Simulation summary

| formula | symmetry | theory | result |
|---|---|---|---|
| HfO5S | #15 | DFT-r2SCAN | ⟨q_Bader⟩(Hf) 2.78 e; ⟨q_Bader⟩(S) 4.15 e; ⟨q_Bader⟩(O) -1.39 e |
| CrCl2 | #14 | r2SCAN+U | EFG tensor eigenvalue V_zz for Cr -3.83 ×10²¹ V/m²; EFG asymmetry parameter η at the Cr site 0.16; Cr quadrupolar coupling constant C_Q (absolute value) 13.9 MHz; highest pure quadrupole resonance frequency of chromium 6.98 MHz; EFG tensor eigenvalue V_zz for Cl -9.60 ×10²¹ V/m²; EFG asymmetry parameter η at the Cl site 0.05 |
| Rh4SiSb3 | #6 | DFT-r2SCAN | single-crystal elastic constant C46 3.3 GPa |
| ordered K0.5Na1.5AuSb | #6 | r2SCAN+rVV10 | E_f -0.51 eV per atom |